Simulation summary

Compound; System; Functional; Remark; log10 of the first-order rate constant for reaction of the adsorbed species, in s⁻¹, at 250 °C
a-SiO₂ slab with 4.1 surface OH per nm²; "reaction Mo(cht)(CO)3 → Mo(cht)(CO)2* + CO (Mo(cht)(CO)3 = tricarbonyl(cycloheptatriene)molybdenum) at a full inhibitor layer of butylphosphonic acid (bound by BuPO3H2 + OH* → PC4H10O3* + H2O; 3.4 per nm²), less one molecule per cell,, 1.45 nm² cell, gas at 10 Pa"; transition-state theory on ωB97M-V//r2SCAN+rVV10; "not checked against measurements; a spectator ligand has slipped on or left its metal; from a constrained structure, not a true saddle; one patch of a glass that a learned potential made; the slab has a lower form; with estimated vibrations"; -6.0